First-principles data

LDA predicts that Nb2MoCo (P4/mmm) has a magnetic moment of 0.0 μB per atom.
BEEF-vdW gives CdHgS₄SnZn (No. 6) (remark: doubtful) a harmonic average of the effective mass of holes over crystal directions of 0.973 m0.
r²SCAN predicts that B19 PdTi (sheared by +3.38% between the [001] and [100] axes) has a ⟨dNN⟩ of 2.705 angstrom, a shortest bond length from Ti to its first coordination sphere of 2.705 angstrom and a first-shell Ti bond distance (max.) of 3.106 angstrom.
SevenNet-0 (machine-learned potential) predicts that AsB₄N₂P (No. 6) (4.5 GPa) (remark: doubtful: it relaxed to a cell whose proportions differ from the given one's by over 8%; without LO-TO splitting) has a highest Γ-point phonon frequency of 1103 cm-1.
GGA-PBEsol gives CN₂Si (No. 31) a low-frequency dielectric constant of 8.
HSE predicts that CoRuSc₂ (No. 123) has an elastic constant C13 of 75.08 GPa, an elastic constant C33 of 277.5 GPa, an elastic constant C44 of 65.37 GPa, a ν_VRH of 0.265, a longitudinal sound speed in the polycrystalline material of 6.075 km s⁻¹ and a shear sound speed (polycrystalline) of 3.433 km s⁻¹.
HSE gives orthorhombic CdP₂ a first-shell P bond distance (max.) of 2.206 angstrom.
GGA-PBEsol gives CuGeSn (No. 216) a mean atomic volume of 19 Å³ per atom.